Within r2SCAN+rVV10, the reaction P-O + HCl → P-Cl + H-O of one molecule with one P-O bond in P-doped silica glass (PSG, atomic P/Si = 1/8, Si₃₂P₄O₇₄ supercell) (at one 1.57 Å bond picked as typical, with the attacked P bonded to 4 O, and the leaving O to 1 P and 1 Si at an angle of 134° to the bond, before the molecule comes) (remark: the glass is a bond-switching model) is found to have a q_Bader(attacked P) of 3.77 e and a QTAIM charge of the leaving O atom of -1.59 e.

The reaction P-O + H2O → P-OH + H-O of one molecule with one P-O bond in borophosphosilicate glass with three B and two P to 14 Si (modelled as Si28B6P4O75) (at one 1.57 Å bond picked as typical, with the attacked P bonded to 4 O, and the leaving O to 1 P and 1 Si at an angle of 127° to the bond, before the molecule comes) was studied in r2SCAN+rVV10 (remark: the glass is a bond-switching model), where its q_Bader(attacked P) equals 3.77 e and its QTAIM charge of the leaving O atom equals -1.60 e.